First-principles data

With DFT-PBEsol, we obtain for a neutral vacancy on the Zn sublattice (site 2 of 3) in Ba-Pt-Pd-Zn compound Ba2Pt3PdZn4 (P-4m2) (supercell of 30 atoms) a N(E) within ~0.4 eV of EF of 0.313 states/eV per atom.
With DFT-HSE06, we obtain for Pt substituting for Rh in NbRh (P4/mmm) (1 in 16) a N(E) within ~0.4 eV of EF of 0.698 states/eV per atom.
Calculations on Sb substituting for Ge (site 1 of 2) in CuInGe2O6 (R3) (1 in 8) with DFT-r2SCAN (remark: doubtful: two programs disagree under PBEsol) yield a N(E) within ~0.4 eV of EF of 0.210 states/eV per atom.
Calculations on a neutral vacancy on the Zr sublattice in zirconium niobium carbide Zr2Nb2C3 (R-3m) (supercell of 28 atoms) with DFT-PBEsol yield a N(E) within ~0.4 eV of EF of 0.493 states/eV per atom.
Calculations on a neutral vacancy on the In sublattice in Ca-Cu-In compound CaCu2In (Pmma) (supercell of 32 atoms) with r²SCAN+D4 yield a N(E) within ~0.4 eV of EF of 0.412 states/eV per atom.
Calculations on a neutral vacancy on the Bi sublattice in YbBi2O4I (P4/mmm) (supercell of 32 atoms) with DFT-r2SCAN (remark: doubtful) yield a N(E) within ~0.4 eV of EF of 1.323 states/eV per atom.
Calculations on a H-on-N substitution in Hf2ZrCN2 (C2/m) (on 1 of 10 sublattice sites) with DFT-r2SCAN yield a N(E) within ~0.4 eV of EF of 0.270 states/eV per atom.
Calculations on the Li-Al-Pt-Pd compound LiAl2Pt3Pd6 (C2/m) with DFT-HSE06 yield a N(E) within ~0.4 eV of EF of 0.592 states/eV per atom and a formation energy referenced to the P4/mmm phases of LiPtPd2 and AlPtPd2 of 0.713 meV/atom.